DFT results

At the SCAN+rVV10 level, SiSeS (P2₁, no. 4) shows an energy of mixing from SiS2 and SiSe2 in the P21/c structure of 5.485 meV/atom.